[vdW-DF3-opt1] Ir1 Ni1 Sr1 in Imma: density of states within about 0.2 eV of the Fermi level = 0.739 states/eV per atom
[mBEEF] L21 Rh2CuSn: density of states within about 0.2 eV of the Fermi level = 0.383 states/eV per atom, mean Fermi velocity = 5.476 10⁵ m/s